Simulation summary

- Bi2Ge3O9 in P63/m, no. 176: rev-vdW-DF2 CBM effective mass 0.94 m₀
- Li2MnSiSe4 in I-42m, no. 121: PBEsol+SOC CBM effective mass 1.66 m₀
- Al4SnSiS2 in I-4, no. 82: HSE06 CBM effective mass 0.36 m₀
- Sr2La2ZnW2O12 in R-3m: PBEsol CBM effective mass 1.66 m₀
- AuS2Cl in C2221, no. 20, +1% uniaxial strain along [100], other dimensions held: r2SCAN CBM effective mass 0.59 m₀
- LiCaBN2 in I-4m2: TASK CBM effective mass 0.59 m₀
- TiSHCl in R3m, no. 160, +0.8% biaxial strain in the (0001) plane: HSE06+D3 CBM effective mass 1.85 m₀
- YSbSe3 in Cc, no. 9: LDA (remark: doubtful: the gap is so narrow that the bands may be inverted) CBM effective mass 0.36 m₀